First-principles data

orthorhombic BaLuYSn<sub>2</sub>Se in No. 59 | r2SCAN+rVV10 | ΔH<sub>f</sub>: -1.27 eV atom⁻¹
monoclinic ordered In<sub>0.25</sub>Al<sub>0.75</sub>N in No. 8 | DFT (r2SCAN) | ΔH<sub>f</sub>: -1.17 eV atom⁻¹
triclinic Al<sub>5</sub>O<sub>6</sub>(AsO<sub>4</sub>) in No. 2 | DFT (r2SCAN) | ΔH<sub>f</sub>: -2.85 eV atom⁻¹
orthorhombic Sc<sub>2</sub>Ti<sub>3</sub>Si<sub>4</sub> in No. 62 | DFT (r2SCAN) | ΔH<sub>f</sub>: -0.86 eV atom⁻¹
monoclinic Ti<sub>8</sub>O<sub>15</sub> in No. 12 | DFT (r2SCAN) | ΔH<sub>f</sub>: -3.29 eV atom⁻¹ [measured: Ti8O15 (P-1): formation enthalpy -7105 kJ/mol (298 K)]
hexagonal Ti<sub>3</sub>AsS<sub>3</sub> in No. 176 | DFT (r2SCAN) | ΔH<sub>f</sub>: -1.44 eV atom⁻¹
rhombohedral Ca<sub>3</sub>MgZrO<sub>6</sub> in No. 167 | DFT (r2SCAN) | ΔH<sub>f</sub>: -3.19 eV atom⁻¹
orthorhombic Ba<sub>3</sub>Al<sub>12</sub>Se<sub>20</sub> in No. 31 | DFT (r2SCAN) | ΔH<sub>f</sub>: -1.25 eV atom⁻¹
orthorhombic LaY<sub>2</sub>S<sub>4</sub> in No. 63 | DFT (r2SCAN) | ΔH<sub>f</sub>: -2.44 eV atom⁻¹
trigonal Ho<sub>3</sub>N<sub>2</sub> in No. 164 | r2SCAN+D4 | ΔH<sub>f</sub>: -1.65 eV atom⁻¹
cubic GdCu<sub>3</sub>Al<sub>4</sub>O<sub>12</sub> in No. 204 | r2SCAN+U | ΔH<sub>f</sub>: -2.43 eV atom⁻¹
trigonal AgCo<sub>7</sub>Au<sub>8</sub>O<sub>16</sub> in No. 164 | r2SCAN+U | ΔH<sub>f</sub>: -0.74 eV atom⁻¹